Calculations on the (11-20) surface of InGa2B2P5 (R3m) (7.3 Å film) with HSE06 yield an EA of 4.19 eV. With SOGGA11, we obtain for Co replacing Cu (next to 4 Ag, 4 Ni and 4 Sn) in Ni<sub>3</sub>Ag<sub>7</sub>Cu<sub>2</sub>Sn<sub>4</sub> (Pm) (1/4 substitution) a near-Fermi-level density of states (DOS, window half-width ≈ 0.4 eV) of 0.489 states/eV per atom, a spin polarisation near the Fermi level of -2.81 %, a total spin magnetic moment of the cell of 0.248 μ_B and a highest spin moment of any atom of 0.249 μ_B. Calculations on Hf<sub>3</sub>Ni<sub>2</sub>Si<sub>4</sub> (C2/m) with PET-OMat-S (machine-learned potential) yield a bulk elastic modulus of 166 GPa. Calculations on a neutral Zr-on-Mn antisite in MnV2ZrO6 (R3) (40-atom cell) with r²SCAN yield an average outward displacement of the defect's nearest neighbors of -0.073 angstrom and a max. displacement of host atoms of 0.094 angstrom. With HISS, we obtain for a neutral Ru vacancy (next to 6 La and 3 Mg) in MgLaRu (P31m) (27-atom cell) a near-Fermi-level density of states (DOS, window half-width ≈ 0.4 eV) of 0.425 states/eV per atom. With r²SCAN, we obtain for Nb<sub>5</sub>CrMn<sub>4</sub>(101) surface (P4/mmm) (11.9 Å thin film) a mean NN distance of 2.629 angstrom, a slab thickness d between the centres of the outermost atoms of 11.79 angstrom and a closest atom–atom distance of 2.460 angstrom. Calculations on ZrCr<sub>2</sub>Al<sub>4</sub>(101) surface (I4/mmm) (3.9 Å thin film) with PBEsol yield a surface energy of 1.70 J/m^2. With HSE06, we obtain for Sb replacing Ge in SrLaAuGe (F-43m) (1/8 substitution) a near-Fermi-level density of states (DOS, window half-width ≈ 0.4 eV) of 0.378 states/eV per atom. Calculations on CuAgSn<sub>8</sub> (C222) with r²SCAN yield a crystallographic density D<sub>x</sub> of 7.481 g/cm3, a mean NN distance of 2.793 angstrom, a length of lattice vector a of 6.409 angstrom, a unit-cell parameter b of 12.09 angstrom, a c-axis lattice parameter of 6.423 angstrom and an avg. distance from Ag to its 8 NNs of 2.903 angstrom. Calculations on MnFe<sub>8</sub>Pt<sub>3</sub> (P2/m) with PBEsol (remark: not the ground state) yield a near-Fermi-level density of states (DOS, window half-width ≈ 0.4 eV) of 1.302 states/eV per atom, a spin polarisation near the Fermi level of -16.80 % and a highest spin moment of any atom of 3.028 μ_B. Calculations on Cd<sub>2</sub>Zn<sub>3</sub>S<sub>5</sub>(010) surface (Cm) (7.8 Å thin film) with r2SCAN+D3(BJ) yield an EA of 3.73 eV. With BLYP, we obtain for Mg<sub>2</sub>AgInSe<sub>4</sub> (Cm) (remark: doubtful: it includes the strain energy of another functional's geometry) a ΔH<sub>f</sub> of -0.93 eV atom⁻¹. With r2SCAN+rVV10, we obtain for HfNbSeTe<sub>3</sub> (Pm) a near-Fermi-level density of states (DOS, window half-width ≈ 0.4 eV) of 0.475 states/eV per atom. With HSE06, we obtain for Ta<sub>2</sub>NbWC<sub>4</sub>(110) surface (P4mm) (11.1 Å thin film) a computed band-gap energy of 0.00 eV. With HSE06, we obtain for Cr<sub>2</sub>ZrS<sub>4</sub>(001) surface (C2/m) (5.4 Å thin film) (remark: doubtful) an E<sub>vac</sub> − E<sub>F</sub> of 4.87 eV. Calculations on a (100) film of TlHBr2 (about 7 Å thick (on the ordered crystal's own axes), with I for the outermost Br) with WC yield a computed minimum direct band gap of 2.543 eV. With TPSS, we obtain for rock-salt HfC (Fm-3m) a near-Fermi-level density of states (DOS, window half-width ≈ 0.4 eV) of 0.140 states/eV per atom. Calculations on a neutral vacancy on the Rh sublattice in TiRhCo<sub>4</sub> (F-43m) (24-atom supercell) with optPBE-vdW (remark: doubtful) yield a near-Fermi-level density of states (DOS, window half-width ≈ 0.4 eV) of 1.322 states/eV per atom, a spin polarisation near the Fermi level of -55.24 %, a total spin magnetic moment of the cell of 22.98 μ_B and a highest spin moment of any atom of 1.515 μ_B. Calculations on Zr<sub>4</sub>FeCu<sub>3</sub> (P4/mmm) with PBEsol yield a near-Fermi-level density of states (DOS, window half-width ≈ 0.4 eV) of 1.008 states/eV per atom, a spin polarisation near the Fermi level of 4.79 % and a highest spin moment of any atom of 0.794 μ_B. With r2SCAN+SOC, we obtain for In replacing Nb in D022 NbPd<sub>3</sub> (1/9 substitution) (remark: doubtful: it includes the strain energy of another functional's geometry) a substitution energy of -0.19 eV. With AM05, we obtain for Ti6C3O2 (C2/m) a near-Fermi-level density of states (DOS, window half-width ≈ 0.4 eV) of 0.378 states/eV per atom. With r²SCAN, we obtain for neutral W on the Ir site (next to 12 Ir) in WIr<sub>7</sub> (Fm-3m) (32-site supercell, μ_W at the W-rich limit) (remark: doubtful) a ΔE<sub>f</sub> of -1.25 eV. Calculations on a neutral vacancy on the As sublattice (site 1 of 3) in La<sub>4</sub>As<sub>3</sub>Se (P2/c) (32-atom supercell, elemental reference states) with r²SCAN yield a ΔE<sub>f</sub> of 4.38 eV. With PBEsol, we obtain for Ni replacing Te in tellurium dioxide (P2<sub>1</sub>2<sub>1</sub>2<sub>1</sub>) (12.5% Ni substitution) a total spin magnetic moment of the cell of 2 μ_B and a highest spin moment of any atom of 1.501 μ_B. Calculations on a film, in (100) orientation, of Fe<sub>2</sub>RhAu (approximately 8 Å in thickness, {110}-oriented in the parent tetragonal frame, silver in place of the outermost gold) with PBEsol yield a near-Fermi-level density of states (DOS, window half-width ≈ 0.2 eV) of 0.989 states/eV per atom, a spin polarisation near the Fermi level of -52.09 % and a highest spin moment of any atom of 3.022 μ_B. With MS1, we obtain for FeCoAl<sub>2</sub>(110) surface (Fm-3m) (10.0 Å thin film) (remark: doubtful) an E<sub>vac</sub> − E<sub>F</sub> of 4.56 eV. Calculations on a film, in (10-11) orientation, of Pt<sub>2</sub>B (approx. thickness 10 Å, Au instead of the outermost Pt) with r²SCAN yield a computed band-gap energy of 0.00 eV. With BEEF-vdW, we obtain for neutral Ti on the Nb site (next to 4 Nb, 2 Ta and 2 Ti) in TiTaNb<sub>3</sub> (P-1) (30-atom supercell, elemental reference states) (remark: doubtful: it includes the strain energy of another functional's geometry) a ΔE<sub>f</sub> of 0.14 eV. Calculations on a neutral vacancy on the Sb sublattice in Ca<sub>2</sub>MgSbBi (Cmc2<sub>1</sub>) (30-atom supercell) with PBEsol yield a computed largest spacing between adjacent energy levels near the Fermi level of 0.593 eV and a computed HOMO-LUMO energy gap ΔE<sub>HL</sub> of 0.000 eV. With PBEsol+D3(BJ), we obtain for Rb<sub>2</sub>In<sub>3</sub> (I4/mmm) (remark: doubtful: it includes the strain energy of another functional's geometry) a ΔH<sub>f</sub> of -0.13 eV atom⁻¹. With PBEsol, we obtain for Au replacing Si in Co<sub>2</sub>HfSi<sub>2</sub> (I4/mmm) (1/10 substitution) a substitution energy of 2.63 eV. With r²SCAN, we obtain for a film, in (100) orientation, of ZrRu<sub>2</sub>Si<sub>2</sub> (≈8-Å-thick layer, indices in the ordered crystal's lattice basis) an E<sub>vac</sub> − E<sub>F</sub> of 4.77 eV.